Crystal	Space group	Case	Functional	Remark	Unstable stacking energy, atoms relaxed only perpendicular to the fault plane [mJ/m²]	Fractional slip displacement at the energy maximum, relaxed only along the plane normal	Theoretical shear strength from the maximum slope of the γ-surface slip path, with relaxation only perpendicular to the slip plane [GPa]
gallium oxide (Ga₂O₃)	R3̄c	slip by 1/3[202̄1̄] on the (011̄2) plane, glide plane in the 1.43 Å interlayer gap	r2SCAN meta-GGA	not checked against measurements	3517	0.71	34.52